First-principles data

| Crystal | Symmetry | Functional | Elastic constant C44 [GPa] | Poisson's ratio (Hill average) | Longitudinal speed of sound in a polycrystal [km/s] | Transverse speed of sound in a polycrystal [km/s] | Elastic Debye temperature [K] |
|---|---|---|---|---|---|---|---|
| PtCu3Al6 | P3m1 | SevenNet-0 (machine-learned potential) | 20.65 | 0.415 | 4.939 | 1.885 | 256.4 |